Calculated properties

Within DFT-LDA, a bilayer of boron phosphide on WSSe (S-W-Se from the bottom) sliding from AbA Ba to AbA Cb stacking (stacking listed bottom to top, anions in uppercase, layers strained to a common in-plane lattice constant) (remark: not checked against measurements) is found to have a lattice parameter of 3.186 Å, a change in the electrostatic potential jump, upper minus lower vacuum of 80.6 mV, a switchable P_2D (half the absolute change in vertical dipole per area) of 0.357 pC/m, a sliding barrier (out of AbA Cb stacking) of 26.49 meV per unit cell, a sliding barrier per area (out of AbA Cb stacking) of 3.013 meV/Å² and a sliding barrier (out of AbA Ba stacking) of 0.60 meV per unit cell.
Within PBEsol at r²SCAN's lattice, the La_{Hf}–H_{i} center in ferroelectric orthorhombic hafnium(IV) oxide (C1-symmetric defect with net charge -2) is found to have a shortest H–Hf bond length at the defect of 2.029 Å.
A C atom (bonded to 3 Si at 1.78 to 1.79 Å; 2.1 Å from the defect's centre; 3.5 Å into the 4H-SiC from the interface) at a Si vacancy (charge -3; spin moment 1 μB; 5.3 Å into the 4H-SiC from the interface) in a stack of SiO2 on (11-20)-oriented SiC (4H polytype) was studied in PBEsol ΔSCF on HSE06 geometries (remark: atoms' shifts narrowly missed their lab check; one small model of the interface; the mean of any spin-split line), where its ΔEB(C 1s) relative to the same atom in the defect-free system equals -2.88 eV.
the Ti adatom on freestanding monolayer 2H-WSe2 under 2% biaxial tensile strain was studied in HSE06 hybrid DFT (remark: a charge is only barely stable; such values missed their lab check), where its trap level Et − Ev (2+/1+) equals 0.13 eV, its trap depth Ec − Et (2+/1+) equals 1.66 eV and its vacuum-aligned ε(+2/+1) equals -5.43 eV.
The band of the antisymmetric C-H stretch of CH3 bonded to N (the lower in wavenumber of 2 such; 4 modes per cell) at the reacting site after the step Ti(NMe2)4 → Ti(NMe2)3* + NMe2* on Ru(0001), with a quarter layer of O in hcp hollows (2×2) (cell covering 1.0 square nanometres) was studied in rev-vdW-DF2 (remark: such values missed their lab check in r2SCAN+rVV10; the product may have lower forms), where its intensity-weighted band center in the harmonic approximation equals 2888 cm^-1.
CH3 adsorbed on Si-terminated IrSi(011) (axes b < a < c) precovered with 7.6 Si per nm² (1.57 nm² cell) was studied in r²SCAN+rVV10//rev-vdW-DF2 (remark: the same calculation in rev-vdW-DF2 missed its lab check on clean surfaces), where its adsorption energy, with more negative values meaning stronger binding equals -2.83 eV and its change in E_ads with respect to the pristine surface (positive = less strongly bound) equals -0.12 eV.
Within r²SCAN on HSE06 geometries, a Co_{Zr} center in baddeleyite (zirconium(IV) oxide) (charge -2, spin 3/2, about C1 symmetry, nucleus: O with 3 Zr at 2.11 to 2.21 Å and 1 Co at 2.23 Å, 2.23 Å from the atom with the most spin) is found to have a nuclear quadrupole coupling constant of ¹⁷O of -0.70 MHz and a spin-up minus spin-down electron count in the atom's Voronoi cell of 0.030 electrons.
Within r²SCAN+rVV10, the band of the bend of CH bonded to two C and Pt (mixed with the bend of CH bonded to two C and Ir; the 3rd highest in wavenumber of 4 such; 2 modes per cell) at the reacting site after the step Pt(MeCp)Me3 → Pt(MeCp)Me2* + Me* on bare Ir(111) (1.0 nm² cell) (remark: not checked against measurements; other bonds also changed, which the equation doesn't show; the product may have lower forms) is found to have an IR intensity per cell from the dynamic dipole normal to the surface of 2.8 km/mol.
Within r²SCAN ΔSCF on r²SCAN+rVV10 geometries, a C atom (in C2H6Al; bonded to 3 H and Al; one of 2 alike) of the adsorbed product of the step O-H* + AlMe3 → O-AlMe2* + CH4 on amorphous Al2O3 with 7.2 OH per nm² (coverage 0.90 per nm²) (remark: not checked against measurements; one small patch, and a learned potential made the glass; the surface is metastable, as it has a lower form; the product may have lower forms) is found to have a C 1s core-electron binding energy shift (ΔCEBE) relative to C attached to 3 H and Al in an isolated Al(CH3)3 molecule of -0.78 eV, an initial-state contribution to ΔEB(C 1s), referenced to the C site with one Al and 3 H neighbors in Al(CH3)3(g) of 0.15 eV and a ΔBE_final(C 1s) vs. gas-phase AlMe3, C with 3 H and Al neighbours of -0.93 eV.
the In(OH)2(H2O)-PH2 + H2O2 reaction in water (In–P bond oxidation, cluster model of InP) (stepwise oxidation mechanism, 6 additional explicit waters, etchant concentration 1 mol/L) was studied in ωB97M-V/C-PCM//B3LYP-D4 (remark: this method missed its lab check; includes the metal's uptake of water; the metal may hold too few waters), where its ΔGRC relative to isolated reactants (T = 25 °C) equals -39.9 kJ/mol, its ΔG‡(TS1) relative to separated reactants (In–O formation + 2 H transfers, 25 °C) equals -8.4 kJ/mol, its relative free energy of the pre-cleavage intermediate carrying a new non-aqua ligand on the metal (25 °C, sum of isolated reactants set to zero) equals -32.1 kJ/mol and its G_rel of the product complex (25 °C, reference: infinitely separated reactants) equals -355.7 kJ/mol.
Within r²SCAN+rVV10, CH2/α-cristobalite SiO2(101), surface groups: 2.4 OSiMe3 nm⁻² + 2.4 OH nm⁻² (molecular adsorbate, areal density 0.61 nm⁻²) (remark: not checked against measurements; distant slab atoms move, so it may depend on the cell's size; one of several forms of this termination; at best metastable, as a reacted form is lower in r2SCAN+rVV10) is found to have an Ead (negative values indicate attraction to the surface) of -0.25 eV.
A Ru_{La} center in rhombohedral perovskite lanthanum aluminium oxide was studied in HSE06 hybrid DFT, where its r_min(Ru–O), charge state q = -1 equals 1.99 Å, its Ru displacement from the ideal lattice site, charge state -1 equals 0.98 Å, its r_min(Ru–O), charge state q = -2 equals 2.55 Å, its Ru displacement from the ideal lattice site, charge state -2 equals 0.03 Å, its r_min(Ru–O), charge state q = -3 equals 2.10 Å and its Ru displacement from the ideal lattice site, charge state -3 equals 1.64 Å.
Within r²SCAN ΔSCF on r²SCAN+rVV10 geometries, a C atom (in C4H10O3P; bonded to 2 H and 2 C; one of 2 alike) of reacted BuPO3H2 (split into C4H10O3P (on Ti) and H (on Ti)) on bare TiN(100) surface (at a coverage of 0.56/nm²) (remark: not checked against measurements; other products may be lower) is found to have an initial-state part of the C 1s shift (relative to C bonded to 2 H and 2 C in gaseous BuPO3H2, a mean over 2 such atoms, after adding the adsorbate-free surface's work function) of -0.95 eV.
the breaking of the Si-O bond in a cluster model of SiO2, SiF3-OSiF3, on reaction with HF in the aqueous phase (associative pathway, 3 additional explicit waters, etchant concentration 1 mol/L) was studied in ωB97M-V/SMD//B3LYP-D4 (remark: this method missed its lab check), where its electronic energy of the product complex relative to the isolated reactants equals -84.3 kJ/mol.
Within r2SCAN meta-GGA, an Au_{i} center in α-beryllium monoxide (remark: the spin is unsure; a lower state may be missing) is found to have a number of unpaired electrons in the +4 charge state of 1, a number of unpaired electrons in the +3 charge state of 0.0, a number of unpaired electrons in the +2 charge state of 1, a number of unpaired electrons in the +1 charge state of 0.0, an Au site-projected magnetic moment inside the PAW augmentation sphere, defect charge +4 of 0.37 μ_B and an Au site-projected magnetic moment inside the PAW augmentation sphere, defect charge +2 of 0.47 μ_B.
The Au_{Si}–Mn_{i} center in diamond cubic elemental silicon [Fd-3m, No. 227] (S = 3/2 center, net charge +1, symmetry ~C3v) was studied in HSE06 hybrid DFT (remark: may be spin-contaminated; sensitive to the k-mesh), where its N↑ − N↓ summed over all Au atoms equals -0.26 electrons, its N↑ − N↓ summed over all Mn atoms equals 4.10 electrons and its N↑ − N↓ summed over all Si atoms equals -0.84 electrons.
Within LAK on r²SCAN geometries, Hg-substituted GaAs (F-43m, Ga-site dopant fraction 6.25%, dopant concentration 1.4×10²¹ cm⁻³) (periodically repeated neutral dopants, lattice constants fixed at the undoped r2SCAN values, no SOC) (remark: not checked against measurements) is found to have an EV − EF of 0.289 eV and an εc − εF of 1.509 eV.
Within rev-vdW-DF2, an ordered monolayer of the sulfonic acid C8H18O3S (R-SO3H → RSO3* + H*, R = octyl, H* on a surface anion) on bare tetragonal SrTiO3(001), SrO-ended (3.3 molecules per square nanometre, with 1 in the computational cell) (remark: this kind of calculation missed its lab check; such tilts were far too large) is found to have a chain tilt with respect to the substrate normal of 52 °.
Within r2SCAN meta-GGA, an O atom (bonded to 2 In and 2 Ga; to 1 In and 2 Ga without the defect; 2.81 Å from the defect) at an O vacancy (charge +2; the missing O was bonded to 1 In and 2 Ga; nearest metals Ga at 1.8 Å, Ga at 2.3 Å, In at 2.5 Å, In at 3.1 Å and In at 3.4 Å) in amorphous In-Ga oxide (In:Ga = 1:1) (remark: such values missed their lab check; a learned potential made the glass) is found to have a C_Q (e²qQ/h) of ¹⁷O of -2.30 MHz and an asymmetry ηQ of the quadrupole coupling tensor of 0.66.
An O atom (bonded to 3 Ga at 1.86 to 1.89 Å) in amorphous Ga2O3 (defect-free, quenched sample 8) was studied in LAK on r²SCAN geometries (remark: such values missed their lab check; a learned potential made the glass), where its C_Q (e²qQ/h) of ¹⁷O equals 5.31 MHz.
Within transition-state theory on PBEsol, a lone Cu adatom on the Mn-alloyed Ta(110) surface, with Mn in 25% of top-layer sites (remark: not checked against measurements; a lower route may have been missed; the clean slab's structure differs between functionals; the added element's arrangement is assumed) is found to have a hopping rate per path in the easiest direction at 25 °C of 15 s⁻¹, a hopping rate per path in the easiest direction at 100 °C of 2700 s⁻¹, a hopping rate per path in the easiest direction at 250 °C of 960000 s⁻¹ and a hopping rate per path in the easiest direction at 400 °C of 2.5e+07 s⁻¹.
the gas-phase ligand exchange GeCl3CH3 + Al(CH3)3 → GeCl2(CH3)2 + Al(CH3)2Cl was studied in ωB97X-D3(BJ), where its molar activation entropy from infinitely separated reactants along the singlet reaction path at 1 bar and 298 K equals -192.6 J/(mol K) and its change in zero-point energy on going from the free reactants to the singlet transition state equals 9.0 kJ/mol.
Within HSE06 on r²SCAN geometries, an H atom (of a hydroxyl; nearest O at 0.971 and 2.04 Å; its O has In at 2.24 Å (which has 5 O), In at 2.33 Å (6 O), In at 2.34 Å (6 O)) at interstitial H (charge -1; as a hydroxyl; nearest metals In at 2.5 Å, In at 2.6 Å, In at 2.6 Å, In at 2.7 Å and In at 3.0 Å) in non-crystalline In2O3 (remark: such values missed their lab check, which had only other elements; a learned potential made the glass; it may ionize in a larger cell; metals trap two of the electrons, and in HSE06 such forms are almost never as stable as charge +1; includes a lasting rearrangement of the glass) is found to have a ²H quadrupole coupling C_Q (eQV_zz/h) of 0.286 MHz and an asymmetry ηQ of the quadrupole coupling tensor of 0.03.
Within r2SCAN meta-GGA, a Br_{i} center in cubic trinickel aluminide [Pm-3m, No. 221] (lowest-energy site, Br coordinated by 6 Ni, host Ni pushed off lattice sites) (remark: run without spin, though r2SCAN would give the crystal moments; rough, from a coarse k-mesh) is found to have a trace of the relaxation volume tensor of 28.5 Å3.
C trapped at a vacancy of Si in VSi2 [P6222] was studied in PBEsol on rescaled r²SCAN geometries (remark: not checked against measurements), where its common logarithm of the vacancy content per matrix atom that puts half of the C in C–vacancy complexes at 100 °C equals -28.1, its common logarithm of the vacancy content per matrix atom that puts half of the C in C–vacancy complexes at 400 °C equals -16.3 and its common logarithm of the vacancy content per matrix atom that puts half of the C in C–vacancy complexes at 800 °C equals -10.8.
the aqueous cleavage of the Si-O bond of Si(OH)3-OH by OH⁻ with N(CH3)4⁺ (3 extra explicit H2O, [preassociated etchant] = 1 M, associative mechanism) was studied in ωB97M-V/SMD//B3LYP-D4 (remark: this method missed its lab check), where its gas-phase electronic component of the free-energy barrier at 25 °C equals 58.9 kJ/mol, its continuum solvation correction ΔΔG_solv to the free-energy barrier at 25 °C equals -9.1 kJ/mol, its vibrational zero-point term in the activation Gibbs energy at T = 25 °C equals -1.6 kJ/mol, its ΔH‡_thermal (25 °C, excl. ZPE) equals -2.5 kJ/mol and its entropic contribution (−TΔS‡) to the Gibbs free energy of activation at 25 °C equals 3.9 kJ/mol.
Within r²SCAN+rVV10, the etch reaction ScF3(s) + 2 N2H4(g) → ScF3(N2H4)2(g) of ScF3 bulk [Pm-3m] is found to have a net reaction energy per atom removed of 1.02 eV.
Within r2SCAN meta-GGA, C at a vacancy of Cu near Cu on Al's site in trigonal Cu2Al3 [P-3m1, No. 164] (substituting one 2d Al atom) (remark: not checked against measurements; a lower pair with a displaced host atom isn't counted; may depend on the cell's size) is found to have a ΔEf relative to the most stable C site (Cu-rich limit set by E_f = 0 for a native defect) of 0.00 eV, a ΔEf relative to the most stable C site (Al-rich limit set by E_f = 0 for a native defect) of 0.79 eV and a defect formation energy relative to the lowest-energy C site, with chemical potentials halfway between their extremes of 0.39 eV.
An O_{i} center in orthorhombic nickel monosilicide [Pnma, No. 62] (lowest-energy site, O referenced to H2O with H2 as by-product) was studied in PBEsol on rescaled r²SCAN geometries (remark: not checked against measurements), where its solution energy E_sol excluding zero-point energy equals 2.70 eV and its energy of dissolution (r2SCAN ZPVE included) equals 2.48 eV.
Within RPBE on r²SCAN geometries, Be solute in cubic Mo3Al [Pm-3n, No. 223] (chemical-potential range limited by precipitation of the pure elements or by vacancies forming spontaneously, without other compounds as competing phases) (remark: the same calculation in r2SCAN missed its lab check; this route is in doubt) is found to have a Mo-rich equilibrium activation enthalpy of diffusion via V_Mo, with its most stable site as the zero of energy of 6.66 eV and a Q (V_Mo mechanism, equilibrium, Al-rich, from the most stable site) of 5.12 eV.
Within binary-encounter-Bethe (BEB) theory on G0W0 levels//ωB97X-D3(BJ), gaseous SiCl2(OtBu) (name: (tert-butoxo)dichlorosilicon) (remark: not checked against measurements) is found to have an electron energy at the peak of the ionisation cross section of 73 eV.
Within r²SCAN-D4//ωB97X-D3(BJ), the insertion reaction SiH2Cl2 + GeH2 → GeH3SiHCl2 in the gas phase is found to have a ΔrH(298 K) of -191.6 kJ/mol.